1. a single Ni adatom on Ir(110): transition-state theory on RPBE with PBEsol's prefactor (remark: the same calculation in r2SCAN+rVV10 missed its lab check on barriers) per-path rate constant for hopping in the direction with the second-lowest barrier at 25 °C 1.5e-07 s⁻¹, per-path rate constant for hopping in the direction with the second-lowest barrier at 100 °C 0.0011 s⁻¹, per-path rate constant for hopping in the direction with the second-lowest barrier at 250 °C 25 s⁻¹, per-path rate constant for hopping in the direction with the second-lowest barrier at 400 °C 6900 s⁻¹